First-principles data

orthorhombic ordered W0.5Mo0.5Ru (Pmmm) | optB88-vdW | atomic volume 15.0 Å3/atom
Cd2HgSTe2 (P3m1) | PBEsol | atomic volume 31.0 Å3/atom
PdNi2Ga (P4/mmm), +0.8% biaxial strain in the (110) plane | revTPSS | magnetization M 0.21 μB per atom
Sc2InGaN4 (P2/m), +1.6% biaxial strain in the (001) plane | PET-OMAD-S+D3(BJ) (machine-learned potential) | strain energy 7.595 meV/atom | avg. in-plane stress (+ = tension) 6.827 GPa